the study of adsorption in HSE06+D4 (starting from r2SCAN+rVV10's structures) run on Ag2MgGeS4 (space group Pc, #7), (010) surface, slab: large finished: CO adsorption energy (HSE06+D4) = -0.53 eV
the study of adsorption in HSE06+D4 (starting from r2SCAN's structures) run on CuPt-ordered Ga0.5Al0.5As, (11-20) surface finished: CO adsorption energy (HSE06+D4) = -0.70 eV
the study of adsorption in HSE06+D4 (starting from r2SCAN+rVV10's structures) run on sulvanite-type copper tantalum telluride, (100) surface finished: CO adsorption energy (HSE06+D4) = -1.25 eV
the study of adsorption in HSE06+D4 (starting from r2SCAN+rVV10's structures) run on ScInTe3 (space group Cmc21, #36), (010) surface finished: CO adsorption energy (HSE06+D4) = -0.10 eV
the study of adsorption in HSE06+D4 (starting from r2SCAN's structures) run on Ag2BeSnTe4 (space group I-42m, #121), (102) surface, slab: large finished: CO adsorption energy (HSE06+D4) = -0.85 eV
the study of adsorption in HSE06+D4 (starting from r2SCAN's structures) run on gamma-molybdenum monocarbide (space group P-6m2, #187), (10-10) surface finished: CO adsorption energy (HSE06+D4) = -2.67 eV
the study of adsorption in HSE06+D4 (starting from r2SCAN+rVV10's structures) run on Bi2TeBr (space group R-3m), (0001) surface finished: CO adsorption energy (HSE06+D4) = -0.06 eV
the study of adsorption in HSE06+D4 (starting from r2SCAN+rVV10's structures) run on NaErP2S6 (space group P-1), (011) surface finished: CO adsorption energy (HSE06+D4) = -0.55 eV